Within DFT-PBEsol, RP Sr3Ti2O7 ((001) film clamped to the lattice of SrRuO3, space group I4/mmm, the ideal Ruddlesden-Popper cell's axes a ≤ b, single domain at 0 K and fixed strain) (remark: the same calculation in r2SCAN+rVV10 missed its lab check) is found to have a mean static permittivity of 220, a static permittivity normal to the film of 28.5, a static permittivity along a of 316, a static permittivity along b of 316 and a static permittivity along c of 28.5.
substitutional Cl on Al sites at the θ-CuAl2 (112)[1-10] symmetric tilt boundary (1.21 solute atoms per nm²) was studied in PBEsol + Landauer transport (remark: the same calculation in r2SCAN missed its lab check on pure metals' clean boundaries; may include another fault beside the boundary; a lower structure may exist; may not be converged), where its specific resistance added to the clean boundary's equals 0.204 fΩ m², its specific resistance equals 0.720 fΩ m², its mean electron reflection probability equals 42.5 % and its Landauer conductance per area equals 0.5905 ×10¹⁵ S/m².
Within rev-vdW-DF2, an ordered monolayer of the sulfonic acid C8H18O3S (R-SO3H → RSO3* + ½ H2, R = octyl) on clean Mo(110) single-crystal surface (3.58 molecules per nm², 1 per cell) (remark: not checked against measurements) is found to have a reaction energy per molecule (from the uncoated surface and the gas, negative if favourable) of -3.03 eV, a reaction energy per area (from the uncoated surface and the gas, negative if favourable) of -10.8 eV/nm² and a work function of the uncoated surface of 4.86 eV.
polar orthorhombic (Pca21) ZrO2 with Ga on 6.25% of the cation sites and compensating vacancies on 1.56% of the O sites ((001) film at -3% biaxial strain, one quasi-random Zr30Ga2O63 cell, single domain, axis 1 the long one and 3 along the polarization as counted from fluorite) was studied in DFT-PBEsol (remark: not checked against measurements; functionals disagree widely), where its piezoelectric constant d33,f of a clamped film (along its normal) equals 0.08 pm/V.
ZnEt2 adsorbed on bare Co(0001) (coverage 0.68 per nm², intact) was studied in r2SCAN+rVV10 (remark: this method missed its lab check; at best metastable, as a reacted form is lower in r2SCAN+rVV10), where its adsorption energy (negative if bound) equals -1.47 eV.
the gas-phase reaction TaCl4(acac) → TaCl4 + acac (acac: acetylacetonato) was studied in a collision-limit estimate on ωB97M-V//PBE0-D3(BJ) (remark: not checked against measurements), where its log10 of an upper bound on the high-pressure rate constant in s⁻¹ (200 °C) equals -23.0, its log10 of an upper bound on the high-pressure rate constant in s⁻¹ (300 °C) equals -15.3 and its log10 of an upper bound on the high-pressure rate constant in s⁻¹ (400 °C) equals -10.0.
Within a collision-limit estimate on ωB97M(2)//PBE0-D3(BJ), the gas-phase reaction Mo(NH2)6 → Mo(NH2)5 + NH2 (remark: not checked against measurements) is found to have a log10 of an upper bound on the high-pressure rate constant in s⁻¹ (200 °C) of 2.1, a log10 of an upper bound on the high-pressure rate constant in s⁻¹ (300 °C) of 5.3 and a log10 of an upper bound on the high-pressure rate constant in s⁻¹ (400 °C) of 7.5.
Within hybrid DFT (HSE06), manganese interstitial embedded in the layer of an unsupported 2H-WS2 monolayer is found to have a most stable charge with Fermi level in mid gap of 1 e, a highest stable charge of 1 e and a lowest stable charge of -1 e.